Computed values

MACE-MPA-0 (machine-learned potential) predicts that the zirconium indium boride Zr2InB [P63/mmc] has a lowest zone-centre optic mode frequency (negative when imaginary) of 51.20 1/cm. r2SCAN gives fluorite-type platinum dialuminide (with the lattice vectors of PtGa2) a lowest zone-centre optic mode frequency (negative when imaginary) of 230.8 1/cm.